compound  symmetry  functional  result
ordered Cs0.5Rb0.5I  #123  PET-MAD-S 1.6+D3(BJ) (machine-learned potential)  c44 7.09 GPa; ν (Hill average) 0.234; aggregate compressional wave velocity VP 2.406 km s⁻¹; transverse acoustic velocity vT in polycrystalline form 1.418 km s⁻¹; elastic Debye temperature θD 132.1 K
Li2SiTeO6  R3  SevenNet-0 (machine-learned potential)  c44 6.18 GPa; ν (Hill average) 0.337
TiMo2AlN4  #156  PET-OMAD-S (machine-learned potential)  c44 52.31 GPa; ν (Hill average) 0.379; aggregate compressional wave velocity VP 7.182 km s⁻¹; transverse acoustic velocity vT in polycrystalline form 3.167 km s⁻¹; elastic Debye temperature θD 472.1 K
Si5GeSn4  R3m  GFN1-xTB (tight binding)  c44 22.22 GPa; ν (Hill average) 0.339; empirical Vickers hardness estimate 3.603 GPa; aggregate compressional wave velocity VP 4.764 km s⁻¹; transverse acoustic velocity vT in polycrystalline form 2.350 km s⁻¹; elastic Debye temperature θD 263.7 K
Tl4GeBi2S  I-42m  SevenNet-l3i5 (machine-learned potential)  c44 7.65 GPa; ν (Hill average) 0.443; aggregate compressional wave velocity VP 2.375 km s⁻¹; transverse acoustic velocity vT in polycrystalline form 0.762 km s⁻¹; elastic Debye temperature θD 77.70 K
La2PtTe  #166  PET-OMat-S (machine-learned potential)  c44 23.78 GPa; ν (Hill average) 0.330; aggregate compressional wave velocity VP 3.242 km s⁻¹; transverse acoustic velocity vT in polycrystalline form 1.632 km s⁻¹; elastic Debye temperature θD 172.7 K
Ti3Nb2Au  #123  PET-MAD-S 1.6 (machine-learned potential)  c44 45.11 GPa; ν (Hill average) 0.396
Sr2Ir3Ag  #166  PET-OMat-S (machine-learned potential)  c44 40.43 GPa; ν (Hill average) 0.316; aggregate compressional wave velocity VP 3.869 km s⁻¹; transverse acoustic velocity vT in polycrystalline form 2.008 km s⁻¹; elastic Debye temperature θD 246.2 K
FeGa  P6/mmm  MACE-MPA-0 (machine-learned potential)  c44 58.88 GPa; ν (Hill average) 0.277; aggregate compressional wave velocity VP 5.615 km s⁻¹; transverse acoustic velocity vT in polycrystalline form 3.118 km s⁻¹; elastic Debye temperature θD 417.8 K
CaLaPTe  #160  PET-OMAD-S (machine-learned potential)  c44 37.32 GPa; ν (Hill average) 0.285; aggregate compressional wave velocity VP 4.435 km s⁻¹; transverse acoustic velocity vT in polycrystalline form 2.433 km s⁻¹; elastic Debye temperature θD 262.9 K
Sr4PtAu  #123  PET-OMat-S (machine-learned potential)  c44 6.68 GPa; ν (Hill average) 0.324; aggregate compressional wave velocity VP 2.869 km s⁻¹; transverse acoustic velocity vT in polycrystalline form 1.464 km s⁻¹; elastic Debye temperature θD 147.9 K
Sn13C  #119  PET-OMat-S (machine-learned potential)  c44 27.35 GPa; ν (Hill average) 0.288; empirical Vickers hardness estimate 2.936 GPa; aggregate compressional wave velocity VP 3.434 km s⁻¹; transverse acoustic velocity vT in polycrystalline form 1.873 km s⁻¹; elastic Debye temperature θD 193.3 K